Computed values

formula & system & theory & remark & Rh 3d5/2 core-level binding energy relative to E$_F$ (calibrated against one experimental peak) [eV] & Rh 3d5/2 binding energy shift relative to the substrate peak [eV] & initial-state Rh 3d5/2 chemical shift referenced to the substrate signal [eV] & final-state (screening) contribution to the Rh 3d5/2 binding energy shift from the substrate line [eV] \\
\hline
bare (111)-oriented rhodium surface & surface Rh atom (bonded to 9 Rh, and to C of the adsorbate; 0.1 Å above the adsorbate-free surface's top heavy atom; one of 2 alike) beside intact adsorbed HfCp(NMe2)3, surface coverage 1.01 nm⁻² & r2SCAN ΔSCF on r2SCAN+rVV10 geometries & its lab check passed, but had no case like this; partly dissociated, with a bond stretched by over 18% & 306.81 & -0.41 & -0.58 & 0.17 \\